| Compound | Space group | Theory | Result |
|---|---|---|---|
| Mg5Ag4Zn2 | P-1, triclinic | r2SCAN | mean Bader atomic volume of magnesium 6.8 Å^3; mean Bader atomic volume of silver 29.6 Å^3; mean Bader atomic volume of zinc 21.3 Å^3 |
| CrMn5Fe2 | I4/mmm, tetragonal | r2SCAN | mean Bader atomic volume of chromium 12.8 Å^3; mean Bader atomic volume of manganese 13.0 Å^3; mean Bader atomic volume of iron 14.0 Å^3 |
| LaAuBi | C2/m, monoclinic | r2SCAN+rVV10 | mean Bader atomic volume of lanthanum 23.7 Å^3; mean Bader atomic volume of gold 26.1 Å^3; mean Bader atomic volume of bismuth 33.0 Å^3 |
| C13H13CuKN2O3S | P-1 | r2SCAN+rVV10 | mean Bader atomic volume of sulfur 30.8 Å^3 |
| Ti6CuSn2 | P-62m | r2SCAN | mean Bader atomic volume of titanium 13.5 Å^3; mean Bader atomic volume of copper 21.7 Å^3; mean Bader atomic volume of tin 29.1 Å^3 |
| MgSb2Se4 | C2/m, monoclinic | r2SCAN+rVV10 | mean Bader atomic volume of magnesium 6.3 Å^3; mean Bader atomic volume of antimony 22.2 Å^3; mean Bader atomic volume of selenium 32.7 Å^3 |
| MnFe3Si4 | R3, rhombohedral | r2SCAN | mean Bader atomic volume of manganese 10.2 Å^3; mean Bader atomic volume of iron 10.9 Å^3; mean Bader atomic volume of silicon 11.5 Å^3 |
| La2Ni2Zn3Al | Cm, monoclinic | r2SCAN | mean Bader atomic volume of lanthanum 22.3 Å^3; mean Bader atomic volume of nickel 18.1 Å^3; mean Bader atomic volume of zinc 17.9 Å^3; mean Bader atomic volume of aluminum 14.3 Å^3 |
| CsPaTe2Cl | P21/m, monoclinic | r2SCAN+rVV10 | mean Bader atomic volume of cesium 39.7 Å^3; mean Bader atomic volume of protactinium 23.0 Å^3; mean Bader atomic volume of tellurium 49.4 Å^3; mean Bader atomic volume of chlorine 33.5 Å^3 |
| CaCuO2 | Cmmm, orthorhombic | r2SCAN+U | mean Bader atomic volume of calcium 10.9 Å^3; mean Bader atomic volume of copper 11.0 Å^3; mean Bader atomic volume of oxygen 13.0 Å^3 |
| Ir2PtZn6 | P6/mmm, hexagonal | r2SCAN | mean Bader atomic volume of iridium 19.1 Å^3; mean Bader atomic volume of platinum 19.2 Å^3; mean Bader atomic volume of zinc 11.0 Å^3 |
| LiMg2TcN4 | Pmn21, orthorhombic | r2SCAN | mean Bader atomic volume of lithium 3.3 Å^3; mean Bader atomic volume of magnesium 5.3 Å^3; mean Bader atomic volume of technetium 11.6 Å^3; mean Bader atomic volume of nitrogen 18.6 Å^3 |
| LiCaGa4 | P-6m2 | r2SCAN | mean Bader atomic volume of lithium 3.8 Å^3; mean Bader atomic volume of calcium 14.0 Å^3; mean Bader atomic volume of gallium 24.1 Å^3 |
| Ba3MgTiWO9 | P63mc, hexagonal | r2SCAN | mean Bader atomic volume of barium 22.0 Å^3; mean Bader atomic volume of magnesium 4.7 Å^3; mean Bader atomic volume of titanium 6.9 Å^3; mean Bader atomic volume of tungsten 8.4 Å^3; mean Bader atomic volume of oxygen 13.4 Å^3 |
| TiCu2Zn | F-43m | r2SCAN | mean Bader atomic volume of titanium 10.2 Å^3; mean Bader atomic volume of copper 14.0 Å^3; mean Bader atomic volume of zinc 14.1 Å^3 |
| YNi3Rh2 | Cmmm | r2SCAN | mean Bader atomic volume of yttrium 14.3 Å^3; mean Bader atomic volume of nickel 12.4 Å^3; mean Bader atomic volume of rhodium 17.9 Å^3 |